a-Se90As10 by r2SCAN+rVV10 (remark: a learned potential made the glass) => harmonic heat capacity (100 K) 0.230 J/(g K), harmonic heat capacity (150 K) 0.269 J/(g K), harmonic heat capacity (200 K) 0.287 J/(g K), harmonic heat capacity (250 K) 0.297 J/(g K), harmonic heat capacity (300 K) 0.303 J/(g K), harmonic heat capacity (400 K) 0.309 J/(g K)
a-(Nb2O5)0.46(TiO2)0.54 by r2SCAN+rVV10 (remark: a learned potential made the glass) => harmonic heat capacity (100 K) 0.211 J/(g K), harmonic heat capacity (150 K) 0.327 J/(g K), harmonic heat capacity (200 K) 0.417 J/(g K), harmonic heat capacity (250 K) 0.485 J/(g K), harmonic heat capacity (300 K) 0.536 J/(g K), harmonic heat capacity (400 K) 0.603 J/(g K)
a-(SiO2)0.73(BaO)0.17(GeO2)0.1 by r2SCAN+rVV10 (remark: a learned potential made the glass) => harmonic heat capacity (100 K) 0.231 J/(g K), harmonic heat capacity (150 K) 0.339 J/(g K), harmonic heat capacity (200 K) 0.426 J/(g K), harmonic heat capacity (250 K) 0.499 J/(g K), harmonic heat capacity (300 K) 0.559 J/(g K), harmonic heat capacity (400 K) 0.650 J/(g K)
a-(HfO2)0.751(Al2O3)0.156(SiO2)0.092 by r2SCAN+rVV10 (remark: a learned potential made the glass) => harmonic heat capacity (500 K) 0.400 J/(g K), harmonic heat capacity (600 K) 0.417 J/(g K)
a-(Ta2O5)0.577(ZrO2)0.293(Al2O3)0.049(SiO2)0.081 by r2SCAN+rVV10 (remark: a learned potential made the glass) => harmonic heat capacity (100 K) 0.138 J/(g K), harmonic heat capacity (150 K) 0.204 J/(g K), harmonic heat capacity (200 K) 0.257 J/(g K), harmonic heat capacity (250 K) 0.296 J/(g K), harmonic heat capacity (300 K) 0.327 J/(g K), harmonic heat capacity (400 K) 0.367 J/(g K)
amorphous Co55B30W15 by r2SCAN (remark: a learned potential made the glass) => harmonic heat capacity (100 K) 0.162 J/(g K), harmonic heat capacity (150 K) 0.231 J/(g K), harmonic heat capacity (200 K) 0.276 J/(g K), harmonic heat capacity (250 K) 0.306 J/(g K), harmonic heat capacity (300 K) 0.327 J/(g K), harmonic heat capacity (400 K) 0.352 J/(g K)
a-Si24C52O5H19 (at.%, 2.405 g/cm3) by r2SCAN+rVV10 (remark: a learned potential made the glass) => harmonic heat capacity (100 K) 0.186 J/(g K), harmonic heat capacity (150 K) 0.353 J/(g K), harmonic heat capacity (200 K) 0.516 J/(g K), harmonic heat capacity (250 K) 0.667 J/(g K), harmonic heat capacity (300 K) 0.803 J/(g K), harmonic heat capacity (400 K) 1.02 J/(g K)
a-(SiO2)0.559(CaO)0.324(B2O3)0.117 by r2SCAN+rVV10 (remark: a learned potential made the glass) => harmonic heat capacity (100 K) 0.298 J/(g K), harmonic heat capacity (150 K) 0.450 J/(g K), harmonic heat capacity (200 K) 0.572 J/(g K), harmonic heat capacity (250 K) 0.672 J/(g K), harmonic heat capacity (300 K) 0.754 J/(g K), harmonic heat capacity (400 K) 0.879 J/(g K)
a-(HfO2)0.741(ZrO2)0.201(Nb2O5)0.058 by r2SCAN+rVV10 (remark: a learned potential made the glass) => harmonic heat capacity (100 K) 0.128 J/(g K), harmonic heat capacity (150 K) 0.193 J/(g K), harmonic heat capacity (200 K) 0.244 J/(g K), harmonic heat capacity (250 K) 0.282 J/(g K), harmonic heat capacity (300 K) 0.310 J/(g K), harmonic heat capacity (400 K) 0.346 J/(g K)
a-(SiO2)0.446(Ta2O5)0.205(HfO2)0.349 by r2SCAN+rVV10 (remark: a learned potential made the glass) => harmonic heat capacity (500 K) 0.423 J/(g K), harmonic heat capacity (600 K) 0.442 J/(g K)
a-(SiO2)0.75(B2O3)0.131(Al2O3)0.119 by r2SCAN+rVV10 (remark: a learned potential made the glass; the cells have voids) => harmonic heat capacity (100 K) 0.273 J/(g K), harmonic heat capacity (150 K) 0.429 J/(g K), harmonic heat capacity (200 K) 0.562 J/(g K), harmonic heat capacity (250 K) 0.674 J/(g K), harmonic heat capacity (300 K) 0.770 J/(g K), harmonic heat capacity (400 K) 0.916 J/(g K)
amorphous Mo40Al23Y20Zr17 by r2SCAN (remark: a learned potential made the glass) => harmonic heat capacity (500 K) 0.313 J/(g K), harmonic heat capacity (600 K) 0.315 J/(g K)
amorphous Sb25Te75 by r2SCAN+rVV10 (remark: a learned potential made the glass) => harmonic heat capacity (100 K) 0.170 J/(g K), harmonic heat capacity (150 K) 0.184 J/(g K), harmonic heat capacity (200 K) 0.190 J/(g K), harmonic heat capacity (250 K) 0.192 J/(g K), harmonic heat capacity (300 K) 0.194 J/(g K), harmonic heat capacity (400 K) 0.196 J/(g K)
amorphous Al50Si34B16 oxide by r2SCAN+rVV10 (remark: a learned potential made the glass) => harmonic heat capacity (100 K) 0.262 J/(g K), harmonic heat capacity (150 K) 0.424 J/(g K), harmonic heat capacity (200 K) 0.564 J/(g K), harmonic heat capacity (250 K) 0.683 J/(g K), harmonic heat capacity (300 K) 0.781 J/(g K), harmonic heat capacity (400 K) 0.926 J/(g K)
amorphous Ge32Se39Te29 by r2SCAN+rVV10 (remark: a learned potential made the glass) => harmonic heat capacity (500 K) 0.269 J/(g K), harmonic heat capacity (600 K) 0.271 J/(g K)
a-Si39Sb19Te11Se31 (at.%) by r2SCAN+rVV10 (remark: a learned potential made the glass) => harmonic heat capacity (100 K) 0.201 J/(g K), harmonic heat capacity (150 K) 0.248 J/(g K), harmonic heat capacity (200 K) 0.278 J/(g K), harmonic heat capacity (250 K) 0.297 J/(g K), harmonic heat capacity (300 K) 0.309 J/(g K), harmonic heat capacity (400 K) 0.323 J/(g K)
a-Si0.91Mg0.09O0.588N0.882 by r2SCAN+rVV10 (remark: a learned potential made the glass) => harmonic heat capacity (100 K) 0.196 J/(g K), harmonic heat capacity (150 K) 0.351 J/(g K), harmonic heat capacity (200 K) 0.492 J/(g K), harmonic heat capacity (250 K) 0.613 J/(g K), harmonic heat capacity (300 K) 0.715 J/(g K), harmonic heat capacity (400 K) 0.868 J/(g K)
a-(SnO2)0.67(ZnO)0.26(WO3)0.07 by r2SCAN+rVV10 (remark: a learned potential made the glass) => harmonic heat capacity (500 K) 0.452 J/(g K), harmonic heat capacity (600 K) 0.467 J/(g K)
amorphous Co76P24 alloy (at.%) by r2SCAN (remark: a learned potential made the glass) => harmonic heat capacity (100 K) 0.233 J/(g K), harmonic heat capacity (150 K) 0.326 J/(g K), harmonic heat capacity (200 K) 0.378 J/(g K), harmonic heat capacity (250 K) 0.409 J/(g K), harmonic heat capacity (300 K) 0.427 J/(g K), harmonic heat capacity (400 K) 0.448 J/(g K)
a-(HfO2)0.889(Ta2O5)0.083(La2O3)0.028 by r2SCAN+rVV10 (remark: a learned potential made the glass) => harmonic heat capacity (500 K) 0.323 J/(g K), harmonic heat capacity (600 K) 0.334 J/(g K)
a-Ge24Te21Se55 (at.%) by r2SCAN+rVV10 (remark: a learned potential made the glass) => harmonic heat capacity (500 K) 0.279 J/(g K), harmonic heat capacity (600 K) 0.281 J/(g K)
amorphous Co49Ni35B16 alloy (at.%) by r2SCAN (remark: a learned potential made the glass; some cells are partly ordered) => harmonic heat capacity (500 K) 0.464 J/(g K), harmonic heat capacity (600 K) 0.471 J/(g K)
a-Ge7As7Te43S43 (at.%) by r2SCAN+rVV10 (remark: a learned potential made the glass) => harmonic heat capacity (100 K) 0.211 J/(g K), harmonic heat capacity (150 K) 0.251 J/(g K), harmonic heat capacity (200 K) 0.273 J/(g K), harmonic heat capacity (250 K) 0.286 J/(g K), harmonic heat capacity (300 K) 0.294 J/(g K), harmonic heat capacity (400 K) 0.303 J/(g K)
a-Zr0.8Mg0.12Sr0.08O1.377N0.282 by r2SCAN+rVV10 (remark: a learned potential made the glass) => harmonic heat capacity (100 K) 0.183 J/(g K), harmonic heat capacity (150 K) 0.285 J/(g K), harmonic heat capacity (200 K) 0.365 J/(g K), harmonic heat capacity (250 K) 0.424 J/(g K), harmonic heat capacity (300 K) 0.466 J/(g K), harmonic heat capacity (400 K) 0.518 J/(g K)
a-HfO2–ZrO2 (90 mol% HfO2, 10 mol% ZrO2) by r2SCAN+rVV10 (remark: a learned potential made the glass) => harmonic heat capacity (100 K) 0.118 J/(g K), harmonic heat capacity (150 K) 0.176 J/(g K), harmonic heat capacity (200 K) 0.222 J/(g K), harmonic heat capacity (250 K) 0.256 J/(g K), harmonic heat capacity (300 K) 0.281 J/(g K), harmonic heat capacity (400 K) 0.313 J/(g K)
amorphous Si72B11Al10La7 oxynitride with 38% N by r2SCAN+rVV10 (remark: a learned potential made the glass) => harmonic heat capacity (100 K) 0.209 J/(g K), harmonic heat capacity (150 K) 0.344 J/(g K), harmonic heat capacity (200 K) 0.463 J/(g K), harmonic heat capacity (250 K) 0.564 J/(g K), harmonic heat capacity (300 K) 0.650 J/(g K), harmonic heat capacity (400 K) 0.781 J/(g K)
amorphous Sb31Se56S13 by r2SCAN+rVV10 (remark: a learned potential made the glass) => harmonic heat capacity (500 K) 0.285 J/(g K), harmonic heat capacity (600 K) 0.286 J/(g K)
a-Sb52Te14Se21S13 (at.%) by r2SCAN+rVV10 (remark: a learned potential made the glass) => harmonic heat capacity (100 K) 0.189 J/(g K), harmonic heat capacity (150 K) 0.215 J/(g K), harmonic heat capacity (200 K) 0.227 J/(g K), harmonic heat capacity (250 K) 0.233 J/(g K), harmonic heat capacity (300 K) 0.236 J/(g K), harmonic heat capacity (400 K) 0.240 J/(g K)
a-Si44C19O7H30 (at.%, 2.209 g/cm3) by r2SCAN+rVV10 (remark: a learned potential made the glass) => harmonic heat capacity (100 K) 0.252 J/(g K), harmonic heat capacity (150 K) 0.428 J/(g K), harmonic heat capacity (200 K) 0.589 J/(g K), harmonic heat capacity (250 K) 0.728 J/(g K), harmonic heat capacity (300 K) 0.844 J/(g K), harmonic heat capacity (400 K) 1.02 J/(g K)
a-(La2O3)0.368(HfO2)0.529(Bi2O3)0.103 by r2SCAN+rVV10 (remark: a learned potential made the glass) => harmonic heat capacity (500 K) 0.326 J/(g K), harmonic heat capacity (600 K) 0.333 J/(g K)
a-Si0.31Al0.29B0.29La0.11O0.694N0.641 by r2SCAN+rVV10 (remark: a learned potential made the glass) => harmonic heat capacity (500 K) 0.827 J/(g K), harmonic heat capacity (600 K) 0.883 J/(g K)
a-(La2O3)0.43(Ga2O3)0.37(Nb2O5)0.2 by r2SCAN+rVV10 (remark: a learned potential made the glass) => harmonic heat capacity (500 K) 0.464 J/(g K), harmonic heat capacity (600 K) 0.478 J/(g K)